We ran PBEsol+U on K2AuCoO4 in Amm2 and found that its net magnetization is 0.50 Bohr magnetons per atom.
When neutral H at an interstitial site in IrBaSbO₆ in P312, trigonal (supercell size: 27 atoms) is calculated with ωB97X, the calculated gap between the highest occupied and lowest unoccupied levels is 6.253 eV, the net magnetic moment of the simulation cell (spin only) is 5 μB and the highest spin moment of any atom is 1.324 μB.
When substitutional As on the Sb site (next to 1 Co, 1 Rh and 2 Sb) in Co₃RhSb₁₂ in R3̄, rhombohedral (sublattice concentration 1/24) is calculated with r²SCAN, the substitution energy is 0.06 eV.
We ran MS-PBEl on the (100) surface of CaCoSi in P4/nmm (17.4 Å film) (remark: doubtful: it includes the strain energy of another functional's geometry) and found that its surface energy per unit area is 1.36 J m⁻².
When Al₂Cu₂Co₂TiHf in P4̄m2, tetragonal is calculated with r²SCAN, the lattice parameter along the a axis is 4.216 angstrom and the c-axis lattice parameter is 6.011 angstrom.
We ran LDA on Zn₄RhZr₅ in P4/mmm, tetragonal and found that its D(E) averaged from about 0.2 eV below to about 0.2 eV above EF is 0.525 states/eV per atom.
When the (100) surface of MoPd3 in I4/mmm (7.7 Å film) is calculated with GGA-PBEsol, the surface energy per unit area is 2.39 J m⁻².
When a neutral vacancy on the Sn sublattice (site 2 of 3) in SnSi₃ in P3m1, trigonal (supercell size: 36 atoms) is calculated with LDA, the D(E) averaged from about 0.4 eV below to about 0.4 eV above EF is 0.188 states/eV per atom.
We ran optB86b-vdW on AlMn(1 1 0) in Pm3̄m, cubic (film thickness 18.5 Å) and found that its net magnetization is 1.21 Bohr magnetons per atom.
When Pd₄Cr(0 0 1) in I4/m, tetragonal (film thickness 3.9 Å) is calculated with r2SCAN+SOC (remark: not the ground state), the electron work function is 4.80 eV.
When Cu₂NiSr(112̄0) in R3̄m, rhombohedral (film thickness 8.2 Å) is calculated with GGA-PBEsol, the electron work function is 3.56 eV.
We ran HSE on Ge₇Si₃ in I4̄m2, tetragonal and found that its calculated largest energy gap near the Fermi level is 0.946 eV and its calculated gap between the highest occupied and lowest unoccupied levels is 0.946 eV.
When a neutral Co vacancy in V2MoCo in Fm-3m (32-atom cell) is calculated with PBEsol+DMFT, the max. long-lived d moment (PM state) is 0.438 μB and the largest instantaneous d-shell moment m_inst is 1.883 μB.
We ran r2SCAN+D4 on Bi₂Mg₂Sr(1 1 0) in C2/m, monoclinic (film thickness 9.0 Å) and found that its conduction band minimum below the vacuum level is 3.43 eV.
When a neutral vacancy on the Sc sublattice (next to 2 As, 1 Ge and 3 Te) in Sc₄GeAsTe₂ in P2/m, monoclinic (32-atom simulation cell, with respect to the elemental phases) is calculated with r²SCAN, the defect formation energy is 2.74 eV.
When substitutional Mn on the Co site in CoGd₂BaO₅ in Immm, orthorhombic (sublattice concentration 1/4) is calculated with GGA-PBEsol, the substitution energy is -1.18 eV.
When GaIrSrBa in Cm, monoclinic is calculated with r²SCAN, the V/N is 35.1 A^3/atom.
When a neutral vacancy on the P sublattice in BPSe₄ in I4̄, tetragonal (30-atom simulation cell, with respect to the elemental phases) is calculated with r²SCAN, the defect formation energy is 2.86 eV.
When YZnAsO in R-3m is calculated with SevenNet-0 (machine-learned potential) (remark: without LO-TO splitting), the maximum zone-center phonon frequency (no LO-TO splitting) is 398 cm^-1.
When substitutional P on the Se site (next to 1 Hf and 2 Ta) in TaHf₂TiSe₈ in C2/m, monoclinic (sublattice concentration 1/24) is calculated with r2SCAN+D3(BJ), the lattice parameter along the a axis is 13.84 angstrom, the lattice parameter b is 3.635 angstrom, the c-axis lattice parameter is 12.60 angstrom, the mean dopant–neighbour distance over the 3 closest atoms is 2.476 angstrom and the change in average atomic volume is -0.237 %.
We ran r²SCAN on SnHfSr₂Ba₂S₈ in Pm, monoclinic (remark: doubtful) and found that its harmonic average of the effective mass of holes over crystal directions is 0.822 mₑ.
When a neutral K vacancy (site 2 of 2) in K2Mn3S4 in P2/c (36-atom cell) is calculated with GGA-PBEsol (remark: not the ground state), the net magnetic moment of the simulation cell (spin only) is 59 μB and the highest spin moment of any atom is 4.170 μB.
When neutral Sc on the Pt site (site 1 of 3) in Al₃Pt₄ScLa₂ in P4̄m2, tetragonal (supercell size: 30 atoms) is calculated with GGA-PBEsol, the D(E) averaged from about 0.4 eV below to about 0.4 eV above EF is 0.757 states/eV per atom.
When the (100) surface of Ti3Ga in Pmmn (9.2 Å film) is calculated with TM, the electron work function is 4.41 eV.
When LaMn6Sn4Ge2 in P6/mmm is calculated with MACE-MPA-0 (machine-learned potential), the V/N is 17.6 A^3/atom.
We ran HSE on substitutional Ti on the In site in thortveitite-type In₂Si₂O₇ (sublattice concentration 1/8) and found that its substitution energy is -3.49 eV.
We ran GGA-PBEsol on a neutral vacancy on the Pd sublattice (site 3 of 5) in Bi₃Pd₁₂Pt in P4/mmm, tetragonal (32-atom simulation cell, with respect to the elemental phases) and found that its defect formation energy is 0.73 eV.
We ran r2SCAN+SOC on TiHf₆N₇ in I4/mmm, tetragonal and found that its D(E) averaged from about 0.4 eV below to about 0.4 eV above EF is 0.327 states/eV per atom.
When In₂IrLa(0 1 0) in Cmcm, orthorhombic (film thickness 10.2 Å) is calculated with BEEF-vdW (remark: doubtful: it includes the strain energy of another functional's geometry), the surface energy per unit area is 0.82 J m⁻².
We ran GGA-PBEsol on a (100) film of Ta4WC5 (about 14 Å thick ({211} on the underlying cubic axes), with Hf for the outermost Ta) and found that its D(E) averaged from about 0.2 eV below to about 0.2 eV above EF is 0.368 states/eV per atom.
We ran r2SCAN+D3(BJ) on In₂Sb₄TeSe₇ in Pm, monoclinic and found that its D(E) averaged from about 0.4 eV below to about 0.4 eV above EF is 0.366 states/eV per atom.
When Pb₄MgS₄Se in Imm2, orthorhombic is calculated with mBEEF (remark: doubtful: it includes the strain energy of another functional's geometry), the enthalpy of formation is -0.70 eV/atom.